First-principles data

PBEsol run on Zr₂ZnSi [Amm2], neutral v_Zr (next to 4 Si and 3 Zn), pure-element reservoirs, 28-atom supercell finished: defect formation energy = 4.4 eV
r2SCAN run on Ag₅Pb₂O₆ [P-31m], neutral Cᵢ, pure-element reservoirs, 26-atom supercell (remark: doubtful) finished: defect formation energy = 0.9 eV